MoSeTe in P-6m2 / MS2 / average electron effective mass 0.69 m_0